DFT results

crystal  symmetry  system  method  result
indium phosphide  F4̄3m, No. 216  ordered Cd-for-In substitution (1 per 8 In sites), neutral In7CdP8 cell of symmetry F-43m, in shear on (111) along [11-2], other stresses relaxed  r²SCAN  shear stress (true) at 42% applied shear strain 4.40 GPa; shear stress (true) at 45.5% applied shear strain 4.36 GPa
boron nitride  P6₃mc, No. 186  wurtzite structure, in shear on (0001) along [1-100], other stresses relaxed  r²SCAN  shear stress (true) at 1.4% applied shear strain 4.89 GPa; shear stress (true) at 3.5% applied shear strain 12.2 GPa; shear stress (true) at 7% applied shear strain 24.1 GPa; shear stress (true) at 10.5% applied shear strain 35.4 GPa; shear stress (true) at 14% applied shear strain 45.8 GPa; shear stress (true) at 17.5% applied shear strain 55.0 GPa